Compound	Space group	Case	Method	WF [eV]
RuIr (001)	No. 51	slab thickness = 4.7 Å	hybrid DFT (HSE06)	5.40
Sr<sub>4</sub>In<sub>2</sub>Ga	-	(10-11) slab, ca. 14 Å thick, in the ordered crystal's own setting, outermost Sr sites occupied by Ba	DFT (PBEsol)	2.65